Formula & Symmetry & System & Method & Remark & Result \\
\hline
rhombohedral Bi2Te3 & R-3m & N on Te's site, on the 6c site with 3 Bi + 2 Te neighbours at a mean 3.36 Å, with the pure elements as reservoirs & r2SCAN+rVV10 with HSE06 band edges & not checked against measurements & defect formation energy E^f for a mid-gap Fermi level 2.66 eV; thermodynamically stable charge state at E$_F$ = E$_{VBM}$ + E$_g$/2 -1 e \\
rhombohedral LiNbO$_3$ & R3c, rhombohedral & rhenium dopant on a niobium site (Re$_\text{Nb}$), Δμ$_i$ = 0 for all elements, relative to the elemental phases & HSE06 hybrid DFT & a hybrid suits this metal reservoir poorly; not checked against measurements & defect formation energy E^f for a mid-gap Fermi level 4.03 eV; thermodynamically stable charge state at E$_F$ = E$_{VBM}$ + E$_g$/2 2 e; defect formation energy at the valence band maximum (q = +2) -1.10 eV; defect formation energy at the valence band maximum (q = +1) 1.90 eV; defect formation energy at the valence band maximum (q = 0) 5.17 eV; defect formation energy at the valence band maximum (q = -1) 8.62 eV \\
α-O$_2$Te & - & selenium dopant on an oxygen site (Se$_\text{O}$), growth conditions chosen to minimise the dopant's formation energy, chemical potentials of -0.02 eV (Se) and -1.58 eV (O) referenced to the elements & r2SCAN with HSE06 band edges & not checked against measurements & defect formation energy E^f for a mid-gap Fermi level 1.74 eV \\
cubic S$_3$SeZn$_4$ & P$\bar{4}$3m, cubic & boron dopant on a selenium site (B$_\text{Se}$), ordered alloy, under the most favorable growth conditions for the defect, Δμ_B = -0.04 eV and Δμ_Se = -1.7 eV relative to the elemental phases & r2SCAN with HSE06 band edges & not checked against measurements & defect formation energy E^f for a mid-gap Fermi level 4.10 eV \\